amorphous In-Ga mixed oxide with a molar In-to-Ga ratio of 1:5, Ga atom (bonded to 4 O at 1.83 to 1.89 Å) (the highest in coupling of 3 such), pristine, quenched model 1 by r2SCAN with semicore states (remark: such values missed their lab check; a learned potential made the glass) => gallium-71 quadrupolar coupling C_Q 19.8 MHz
amorphous InGaZnO4 (cooled at 270 K/ps), Ga atom (bonded to 4 O; 2.97 Å from the defect) at interstitial H (charge -1; as H on metal; nearest metals Ga at 1.6 Å, Ga at 2.3 Å, In at 2.5 Å, Ga at 3.0 Å and Ga at 3.2 Å) by DFT-r2SCAN (remark: such values missed their lab check; a learned potential made the glass; usually not the lowest form at this charge) => gallium-71 quadrupolar coupling C_Q 12.1 MHz, electric field gradient asymmetry parameter 0.44
amorphous In-Ga-Zn-O (In:Ga:Zn = 2:1:2), Ga atom (bonded to 5 O at 1.83 to 2.20 Å), pristine, quenched model 2 by HSE06 on r2SCAN geometries (remark: such values missed their lab check; a learned potential made the glass) => gallium-71 quadrupolar coupling C_Q -32.4 MHz
amorphous In-Ga-Zn-O (In:Ga:Zn = 1:4:1), Ga atom (bonded to 5 O; to 4 O without the defect; 3.49 Å from the defect) at an O vacancy (charge +2; the missing O was bonded to 3 Ga; nearest metals Ga at 1.8 Å, Ga at 2.1 Å, Ga at 2.3 Å, In at 2.8 Å and Ga at 3.3 Å) by HSE06 on r2SCAN geometries (remark: such values missed their lab check; a learned potential made the glass; includes a lasting rearrangement of the glass) => gallium-71 quadrupolar coupling C_Q 15.6 MHz
amorphous In-Ga mixed oxide with a molar In-to-Ga ratio of 1:2, Ga atom (neighbours O at 1.88, 1.94, 1.94, 1.97 and 1.98 Å; nearest metal In at 3.01 Å; 3.2 Å from the defect) at interstitial H (charge +1; as a hydroxyl; nearest metals Ga at 2.3 Å, In at 2.5 Å, Ga at 2.7 Å, Ga at 2.8 Å and In at 3.1 Å) by DFT-r2SCAN (remark: such values missed their lab check; a learned potential made the glass) => gallium-71 quadrupolar coupling C_Q 22.3 MHz, electric field gradient asymmetry parameter 0.71
amorphous In-Ga-Zn oxide (In:Ga:Zn = 2:1:1), Ga atom (bonded to 4 O at 1.83 to 1.87 Å), defect-free, quenched sample 2 by r2SCAN with semicore states (remark: such values missed their lab check; a learned potential made the glass) => gallium-71 quadrupolar coupling C_Q -12.4 MHz
amorphous In-Ga-Zn oxide (In:Ga:Zn = 1:3:2), Ga atom (bonded to 4 O; 3.58 Å from the defect) at interstitial H (charge +1; as a hydroxyl; nearest metals Ga at 2.5 Å, Zn at 2.7 Å, In at 2.8 Å, Ga at 3.4 Å and Ga at 3.4 Å) by LAK on r2SCAN geometries (remark: such values missed their lab check; a learned potential made the glass) => gallium-71 quadrupolar coupling C_Q 20.7 MHz
amorphous Ga₂O₃, Ga atom (bonded to 4 O at 1.83 to 1.90 Å), pristine, quenched model 4 by HSE06 on r2SCAN geometries (remark: such values missed their lab check; a learned potential made the glass) => gallium-71 quadrupolar coupling C_Q 14.0 MHz
amorphous In-Ga-Zn oxide (In:Ga:Zn = 1:1:2), Ga atom (bonded to 4 O and 1 H; to 5 O without the defect; 2.02 Å from the defect) at an O vacancy holding one H (charge -1; as H on metal; the missing O was bonded to 1 In, 1 Ga and 2 Zn; nearest metals In at 1.7 Å, In at 2.1 Å, Zn at 2.2 Å, Ga at 2.7 Å and Zn at 3.2 Å) by LAK on r2SCAN geometries (remark: such values missed their lab check; a learned potential made the glass; metals trap two of the electrons, and in HSE06 such forms are almost never as stable as charge +1; includes a lasting rearrangement of the glass) => gallium-71 quadrupolar coupling C_Q -28.9 MHz
amorphous In-Ga-Zn-O (In:Ga:Zn = 2:2:1), Ga atom (bonded to 4 O at 1.87 to 1.90 Å), pristine, quenched model 2 by HSE06 on r2SCAN geometries (remark: such values missed their lab check; a learned potential made the glass) => gallium-71 quadrupolar coupling C_Q -17.2 MHz
amorphous In-Ga mixed oxide with a molar In-to-Ga ratio of 2:1, Ga atom (bonded to 5 O; 3.74 Å from the defect) at an O vacancy holding two H (charge +2; as one H on metal and a hydroxyl; the missing O was bonded to 3 In and 1 Ga; nearest metals In at 2.1 Å, Ga at 2.1 Å, In at 2.4 Å, In at 2.6 Å and In at 3.3 Å) by LAK on r2SCAN geometries (remark: such values missed their lab check; a learned potential made the glass) => gallium-71 quadrupolar coupling C_Q -13.9 MHz
amorphous In-Ga-Zn oxide (In:Ga:Zn = 3:1:2), Ga atom (bonded to 4 O; 3.76 Å from the defect) at an O vacancy holding one H (charge +1; as H on metal; the missing O was bonded to 4 In; nearest metals In at 2.0 Å, In at 2.3 Å, In at 2.4 Å, In at 2.4 Å and In at 3.4 Å) by HSE06 on r2SCAN geometries (remark: such values missed their lab check; a learned potential made the glass; the structure isn't a minimum in HSE06; includes a lasting rearrangement of the glass) => gallium-71 quadrupolar coupling C_Q -18.3 MHz